Calculated properties

| formula | case | method | remark | harmonic normal-mode frequency [cm^-1] |
|---|---|---|---|---|
| α-cristobalite SiO2(101) with 4.9 single silanols per nm² | band of the antisymmetric Si-O stretch of O bonded to two Si (one mode per cell) at the reacting site after the step O-SiMe3* + SiH2Cl2 → O-SiH2Cl* + SiMe3Cl (earlier: SiMe3(NMe2) binds at O-H and loses NMe2 as HNMe2), 1.6 nm² cell | GGA-PBEsol | such values missed their lab check in r2SCAN+rVV10; the product may have lower forms | 1145 |